First-principles data

Within r2SCAN+rVV10, NaCaTa2O6 (Cmmm) is found to have a formation energy of -3.06 eV per atom.
Within LDA, LaFe2Ge2 (I4/mmm, tetragonal) is found to have a formation energy of -0.50 eV per atom.
tetragonal perovskite lead titanium oxide was studied in r2SCAN+rVV10, where its formation energy equals -2.60 eV per atom. When it is measured, the formation enthalpy is -1198.7 kJ/mol, or -2.4847 eV/atom (macedonite, 298.15 K).
KNi2S3 (P-3m1, trigonal) was studied in r2SCAN, where its formation energy equals -0.74 eV per atom.
In3Cr5O12 (R3, rhombohedral) was studied in r2SCAN+U, where its formation energy equals -2.13 eV per atom.
Within r2SCAN+rVV10, TlSnBrF2 (Ima2) is found to have a formation energy of -1.74 eV per atom.
Within r2SCAN, KSnP (P3m1, trigonal) is found to have a formation energy of -0.45 eV per atom.
Within r2SCAN, lithium tetrahydridoberyllate (Li2BeH4) (I-4, tetragonal) is found to have a formation energy of -0.29 eV per atom.
Within HSE06+D3, HgAsO3 (P-31m) is found to have a formation energy of -1.00 eV per atom.
Within r2SCAN+U, CrTiO3 (Pna21) is found to have a formation energy of -2.73 eV per atom.
Rb2CdIn4As (Pmmn) was studied in PBEsol, where its formation energy equals -0.20 eV per atom.
Within r2SCAN, monoclinic AlNbO4 (C2/m) is found to have a formation energy of -3.09 eV per atom.